r²SCAN gives La4YTi4N10 [I4/mmm] (substrate: SrTiO3(001)) an epitaxial strain on SrTiO₃(001) (best simple match) of 0.50 %, an in-plane strain for the best match to the SrTiO₃(001) substrate without symmetry breaking of 0.50 %, a misfit strain for the best simple symmetry-preserving match to SrTiO₃(001) of 0.5 % and a minimum coincidence cell area A_min on SrTiO₃(001) for misfit up to 2% of 15 Å².